{"formula": "hexagonal Pd2InAl", "sg": "P6_3/mmc", "xc": "LDA", "energy of formation [eV per atom]": -0.69}
{"formula": "YCu4Al", "sg": "F-43m", "xc": "PET-MAD-S 1.6 (machine-learned potential)", "energy of formation [eV per atom]": -0.29}
{"formula": "CoAsS", "sg": "Pmn21", "xc": "RPA@r²SCAN", "energy of formation [eV per atom]": -0.53}
{"formula": "Cd2La2Sb2N", "sg": "I4/mmm", "xc": "mBEEF", "energy of formation [eV per atom]": -0.72}
{"formula": "monoclinic PbGe2Si5", "sg": "Cm", "xc": "HSE06", "energy of formation [eV per atom]": 0.15}
{"formula": "In3P2As", "sg": "Pmn21", "xc": "PBEsol", "energy of formation [eV per atom]": -0.20}
{"formula": "trigonal Pb2NH", "sg": "P-3m1", "xc": "PBEsol", "energy of formation [eV per atom]": 0.52}
{"formula": "tetragonal MgTl2SiSe4", "sg": "I-42m", "xc": "PBEsol", "energy of formation [eV per atom]": -0.64}